bixbyite In2O3 (Ia-3), Ge on In's site next to N on O's site, charge +3, spin 1/2, on the In site with 6 O at a mean 2.19 Å, about C1 symmetry, nucleus: In with 5 O at 2.12 to 2.15 Å, 2.88 Å from the atom with the most spin
functional: DD-PBE0 on HSE06 geometries
indium-115 quadrupole coupling constant eQV_zz/h: 238 MHz
spin-up minus spin-down electron count in the atom's Voronoi cell: 0.002 electrons

ZnGaInO4 (#10), pair made of an Al-on-Zn substitution and a N-on-O substitution, Ga and Zn ordered in rows, charge +1, spin 1/2, on the O site with 2 Ga and 2 Zn at a mean 2.03 Å, about Cs symmetry, nucleus: In with 6 O at 2.15 to 2.23 Å, 3.19 Å from the atom with the most spin
functional: HSE06
indium-115 quadrupole coupling constant eQV_zz/h: 130 MHz
EFG asymmetry parameter η: 0.24
spin-up minus spin-down electron count in the atom's Voronoi cell: -0.002 electrons
s-orbital spin population in the atom's PAW sphere: -0.001 electrons
integrated p spin density inside the atomic PAW sphere: -0.002 electrons